First-principles data

β-Si3N4, N-site As (As_N), charge -1, spin 1/2, on the N site with 3 Si at a mean 1.74 Å, about C1 symmetry, nucleus: Si with 4 N at 1.70 to 1.73 Å, 4.75 Å from the atom with the most spin by r²SCAN on HSE06 geometries (remark: this charge is never the stable one) => net spin on the atom (in its Voronoi cell) 0.019 electrons
diamond cubic Si, Sn-In pair (Sn_Si–In_Si), charge 0, spin 1/2, about C3v symmetry, nucleus: Si with 3 Si at 2.33 to 2.35 Å and 1 In at 2.51 Å, 4.14 Å from the atom with the most spin, mean of 3 alike by DD-PBE0 on HSE06 geometries => net spin on the atom (in its Voronoi cell) 0.028 electrons
monoclinic HfO2, F-F pair (F_O–F_O), charge -1, spin 1/2, on the O site with 3 Hf at a mean 2.08 Å and the O site with 3 Hf at a mean 2.08 Å, about C1 symmetry, nucleus: F with 2 Hf at 2.16 to 2.17 Å, 1 F at 2.28 Å and 2 O at 2.44 to 2.47 Å, part of the defect, 2.96 Å from the atom with the most spin by r²SCAN on HSE06 geometries => net spin on the atom (in its Voronoi cell) 0.007 electrons
low quartz (SiO2), Cu-N pair (Cu_i–N_O), charge -1, spin 1/2, about C1 symmetry, nucleus: Cu with 1 N at 1.90 Å, 1 Si at 2.31 Å and 1 O at 2.36 Å, part of the defect and with the most spin by PBEsol on HSE06 geometries (remark: this charge is never the stable one) => net spin on the atom (in its Voronoi cell) 0.310 electrons
Si2N2O (No. 36), Si vacancy (V_Si), charge +1, spin 1/2, about C1 symmetry, nucleus: Si with 1 O at 1.64 Å and 3 N at 1.70 to 1.72 Å, 1.64 Å from the atom with the most spin by PBEsol on HSE06 geometries (remark: the state is in doubt) => net spin on the atom (in its Voronoi cell) -0.013 electrons
rutile SnO2 (No. 136), H-N pair (H_i–N_O), charge +1, spin 1/2, about Cs symmetry, nucleus: Sn with 5 O at 2.03 to 2.07 Å and 1 N at 2.13 Å, 2.13 Å from the atom with the most spin by DD-PBE0 on HSE06 geometries (remark: a lower, rearranged state exists) => net spin on the atom (in its Voronoi cell) -0.005 electrons
4H-SiC (P63mc), Cr on Si's site, 4H polytype, charge 0, spin 1, on the quasi-cubic site of Si, about C3v symmetry, nucleus: Cr with 4 C at 1.94 to 1.97 Å, part of the defect and with the most spin by DFT-HSE06 => net spin on the atom (in its Voronoi cell) 2.212 electrons, net s spin on the atom (in its PAW sphere) 0.023 electrons, net p spin on the atom (in its PAW sphere) -0.010 electrons, net d spin on the atom (in its PAW sphere) 2.187 electrons
diamond-cubic Ge (Fd-3m), vacancy of Ge next to a vacancy of Ge, at the measured lattice, charge -3, spin 1/2, about C1 symmetry, nucleus: Ge with 4 Ge at 2.46 to 2.52 Å, 5.63 Å from the atom with the most spin by DFT-HSE06 (remark: probably depends on the cell's size; sensitive to the k-mesh) => net spin on the atom (in its Voronoi cell) 0.043 electrons, net s spin on the atom (in its PAW sphere) 0.007 electrons, net p spin on the atom (in its PAW sphere) 0.017 electrons, net d spin on the atom (in its PAW sphere) 0.001 electrons
sapphire (Al2O3), Al vacancy (V_Al), charge +2, spin 3/2, about C1 symmetry, nucleus: Al with 6 O at 1.82 to 2.00 Å, 3.49 Å from the atom with the most spin by PBEsol on HSE06 geometries (remark: a lower, rearranged state exists; the state is in doubt) => net spin on the atom (in its Voronoi cell) -0.005 electrons
wurtzite GaN (No. 186), Ga-site Cu (Cu_Ga), charge +1, spin 3/2, about C3v symmetry, nucleus: Cu with 4 N at 1.96 Å, part of the defect and with the most spin by r²SCAN on HSE06 geometries => net spin on the atom (in its Voronoi cell) 0.842 electrons
ordered Hf0.5Zr0.5O2 (No. 7), oxygen divacancy (V_O–V_O), polar orthorhombic phase, Hf and Zr in alternate (001) planes, charge -1, spin 1/2, on the O site with 2 Hf and 2 Zr at a mean 2.19 Å and the O site with 2 Hf and 2 Zr at a mean 2.19 Å, about C1 symmetry, nucleus: Zr with 6 O at 2.09 to 2.33 Å, 3.44 Å from the atom with the most spin by DFT-HSE06 (remark: this charge is never the stable one) => net spin on the atom (in its Voronoi cell) 0.051 electrons, net s spin on the atom (in its PAW sphere) 0.002 electrons, net d spin on the atom (in its PAW sphere) 0.027 electrons